DFT results

With SevenNet-l3i5 (machine-learned potential), we obtain for SrPbIr2O6 [Pmn21] a Debye characteristic temperature from elastic data of 328.9 K.
Calculations on monoclinic In₂AlGaSb₃As [Cm, no. 8] with GGA-PBEsol yield a Debye characteristic temperature from elastic data of 236.1 K.
With Tersoff (force field), we obtain for orthorhombic ordered Si₀.₅Ge₀.₅ [Imm2, no. 44] a Debye characteristic temperature from elastic data of 449.8 K.
Calculations on hexagonal HfNbN₂ (hafnium niobium nitride) [P6̄m2, no. 187] with GGA-PBEsol yield a Debye characteristic temperature from elastic data of 588.3 K.
Experimentally, Ni (Fm-3m) has a Debye temperature of 450 K (fcc). With GGA-PBE, we obtain for Ni a Debye characteristic temperature from elastic data of 487.8 K.
With GGA-PBEsol, we obtain for orthorhombic ordered In₀.₈Al₀.₂Sb [Imm2, no. 44] (remark: doubtful) a Debye characteristic temperature from elastic data of 200.5 K.
Calculations on monoclinic Hf₃GeO₈ [P2/m, no. 10] with GGA-PBE yield a Debye characteristic temperature from elastic data of 503.4 K.
With PBE+D3(BJ), we obtain for orthorhombic In₂Ga₂AlSb₅ (indium gallium aluminum antimonide) [Imm2, no. 44] a Debye characteristic temperature from elastic data of 228.4 K.
With r²SCAN, we obtain for orthorhombic ordered AlP₀.₂₅As₀.₇₅ [Pmm2, no. 25] (lattice fixed to that of Ga₄PAs₃) a Debye characteristic temperature from elastic data of 437.6 K.
With r²SCAN, we obtain for tetragonal TiTaSi₂ (titanium tantalum silicide) [P4/mmm, no. 123] a Debye characteristic temperature from elastic data of 367.1 K.
Measurements on NbC (NaCl type, Fm-3m) find a Debye temperature of 637 K (298 K, diffraction, X-ray Debye-Waller factors). Calculations on hexagonal NbC (niobium carbide) [P6₃/mmc, no. 194] with GGA-PBE yield a Debye characteristic temperature from elastic data of 619.2 K.
Calculations on tetragonal In₂AlSb₃ (indium aluminum antimonide) [I4̄m2, no. 119] with GGA-PBEsol yield a Debye characteristic temperature from elastic data of 220.2 K.
With GGA-PBE, we obtain for tetragonal GeCuPF [P4/mmm, no. 123] (lattice fixed to that of SnCuPF) a Debye characteristic temperature from elastic data of 291.0 K.
With DFT-LDA, we obtain for orthorhombic Cd₃SeTe₂ [Imm2, no. 44] a Debye characteristic temperature from elastic data of 172.4 K.
With DFT-LDA, we obtain for monoclinic LiCrO₂ (lithium chromium oxide) [C2/m, no. 12] a Debye characteristic temperature from elastic data of 718.4 K.
Calculations on orthorhombic ordered MgSe₀.₅Te₀.₅ [Pmn2₁, no. 31] with GGA-PBEsol yield a Debye characteristic temperature from elastic data of 203.5 K.